First-principles data

When the Co2 Fe2 Ni1 (001) surface in C2/m (10.9 Å thick) is calculated with GGA-PBE, the work function is 4.1 eV.